Computed values

DFT-PBEsol predicts that a (11-20)-oriented surface of In2Ga2N3As (space group R3m, No. 160) (7.1 Å film) has a surface energy of 0.82 J/m2.
hybrid DFT (HSE06) predicts that a (001)-oriented surface of TaAuAl (space group P4/nmm, No. 129) (8.7 Å film) (remark: doubtful: it includes the strain energy of another functional's geometry) has a surface energy of 1.06 J/m2.
DFT (r2SCAN) gives a (110)-oriented surface of RhSbO4 (space group I4_1md, No. 109) (11.6 Å film) a surface energy of 1.58 J/m2.
hybrid DFT (HSE06) gives a (110)-oriented surface of CaYCu2Ga4 (space group Amm2, No. 38) (3.6 Å film) (remark: doubtful: it includes the strain energy of another functional's geometry) a surface energy of 1.04 J/m2.